{"formula": "perovskite-phase SrTiO3 with Na occupying 1 of the Sr sites and F occupying 1 of the O sites in 8 formula units", "case": "lowest-energy config. found, zero-stress cell, s.g. Cm, pc axes a ≤ b ≤ c, monodomain, const. strain, 0 K", "xc": "r²SCAN+rVV10 with PBEsol's Born charges and ε∞", "remark": "this method missed its lab check; seems to include a switch that may be irreversible; the cell is polar, so this may be a frozen ferroelectric's response; omits the quantum motion that keeps real SrTiO3 non-polar", "large-signal permittivity along c over ±1 MV/cm": 189, "polarization change ΔP from 0 to 1 MV/cm along the stiffer of the ±c directions [μC/cm2]": 8.53, "stored energy density at 1 MV/cm along c (stiffer field polarity) [J/cm³]": 3.45, "P_ind (1 MV/cm, c axis, softer polarity) [μC/cm2]": 24.85, "capacitive energy density at a c-axis field of 1 MV/cm (dielectrically softer polarity) [J/cm³]": 4.21}
{"formula": "gaseous CHF2CF2CH2F", "case": "name: 1,1,2,2,3-pentafluoropropane", "xc": "r²SCAN-D4//ωB97X-D3(BJ)", "remark": "not checked against measurements; the ion is at best metastable", "adiabatic electron affinity for forming the anion as weakly bound fragments [eV]": 0.19}
{"formula": "calcium-doped ZrO2, antipolar orthorhombic phase (Pbca), 3.12% of cation sites doped, 1.56% of oxygen sites vacant as compensation", "case": "Zr31CaO63 SQS supercell, one configuration, matched to the polar phase's (001) plane at +1% biaxial strain, own lowest-energy orientation", "xc": "r2SCAN", "remark": "not checked against measurements", "ΔE vs. polar Pca21 film [meV per formula unit]": -11.6}
{"formula": "wurtzite GaN", "case": "P–H complex (P_{N}–H_{i}), charge 0, spin 1/2, about Cs symmetry, nucleus: Ga with 4 N at 1.95 to 1.97 Å and 1 H at 2.22 Å, 2.22 Å from the atom with the most spin, mean of 2 alike", "xc": "DD-PBE0 on HSE06 geometries", "remark": "this charge is never the stable one; the isotropic part lacks core polarization", "⁶⁹Ga isotropic hyperfine coupling [MHz]": -39.8, "axial hyperfine coupling constant b of ⁶⁹Ga (with A∥ = a + 2b) [MHz]": 5.36}